PET-MAD-S 1.6 (machine-learned potential) predicts that In2TlNaC2 (P-6m2, no. 187) has a lowest Γ-point phonon frequency excluding acoustic modes (imaginary reported as negative) of 31.10 cm^-1.

PBEsol gives CsCl-type AlCo (+2.25% strain along [001], no Poisson relaxation) a nearest-neighbor distance averaged over all atoms of 2.463 Å, a shortest Al–neighbor distance in the first coordination shell of 2.463 Å and a longest Al–neighbour distance in the first coordination sphere of 2.463 Å.